| compound | space group | case | method | formation energy [eV] |
|---|---|---|---|---|
| HfNb2VC4 (hafnium niobium vanadium carbide) | I4/mmm | neutral missing Hf atom (Va_{Hf}), 32 atoms per supercell, pure elements as reference | PET-MAD-S 1.6 (machine-learned potential) | 6.17 |